First-principles data

rMS-RPBEl run on Pd3Cr [I4/mmm], -2.4% (001) biaxial strain (remark: doubtful) finished: strain energy = 9.676 meV/atom, mean in-plane stress σ∥ (positive = tensile) = -4.781 GPa
r²SCAN run on α-lithium nitride, +2% (0001) biaxial strain finished: strain energy = 4.129 meV/atom, mean in-plane stress σ∥ (positive = tensile) = 2.922 GPa
MACE-MPA-0 (machine-learned potential) run on Lu2YLa3O9 [P3m1], +1% strain applied along the [0001] axis finished: strain energy = 0.508 meV/atom, σ (uniaxial, tension positive) = 1.110 GPa
r²SCAN run on AuAgS4 [P2/c], +1% biaxial strain in the (001) plane finished: strain energy = 0.792 meV/atom, mean in-plane stress σ∥ (positive = tensile) = 0.673 GPa
Buckingham (force field) run on brookite (titanium dioxide), +1.5% (001) biaxial strain finished: strain energy = 4.234 meV/atom, mean in-plane stress σ∥ (positive = tensile) = 4.240 GPa
PBEsol run on ordered Ba2CaSn0.5Ge0.5Te4 [C2/m], applied [001]–[010] shear of +3% finished: strain energy = 4.162 meV/atom, τ_shear = 1.248 GPa
EAM (force field) run on Ni4PtFe [C2/m], applied [001]–[010] shear of +1.8% finished: strain energy = 1.251 meV/atom, τ_shear = 1.970 GPa
Tersoff (force field) run on orthorhombic tridymite (SiO2) [C2221], -2% uniaxial strain along [100] finished: strain energy = 1.362 meV/atom, σ (uniaxial, tension positive) = -1.397 GPa
CHGNet 0.3.0 (machine-learned potential) run on ZnMn2CrO6 [R3], -0.75% biaxial strain in the (0001) plane finished: strain energy = 0.706 meV/atom, mean in-plane stress σ∥ (positive = tensile) = -1.611 GPa
SevenNet-l3i5 (machine-learned potential) run on WYO4 [Cmmm], -1.5% (010) biaxial strain finished: strain energy = 9.335 meV/atom, mean in-plane stress σ∥ (positive = tensile) = -7.538 GPa
r²SCAN run on ordered Al0.25In0.5Ga0.25P0.75Sb0.25 [Pm], -0.8% (001) biaxial strain finished: strain energy = 1.527 meV/atom, mean in-plane stress σ∥ (positive = tensile) = -1.235 GPa
PET-OMat-S (machine-learned potential) run on AgNiTi4 [P4/mmm], -2% (110) biaxial strain finished: strain energy = 7.438 meV/atom, mean in-plane stress σ∥ (positive = tensile) = -3.748 GPa
r²SCAN run on WO3 [P4/nmm], +2.25% shear strain between [100] and [001] finished: strain energy = 1.404 meV/atom, τ_shear = 1.399 GPa
PET-OMat-S (machine-learned potential) run on ordered Rh5Sn0.5Ge2.5 [Pm], +3% (001) biaxial strain finished: strain energy = 16.04 meV/atom, mean in-plane stress σ∥ (positive = tensile) = 5.570 GPa
PET-MAD-S 1.6 (machine-learned potential) run on tin [Cmcm], -3% (001) biaxial strain finished: strain energy = 15.89 meV/atom, mean in-plane stress σ∥ (positive = tensile) = -2.218 GPa
PBEsol run on Ba2ZnAsBi [P21/m], -3% biaxial strain in the (010) plane, other dimensions held finished: strain energy = 12.98 meV/atom, mean in-plane stress σ∥ (positive = tensile) = -2.026 GPa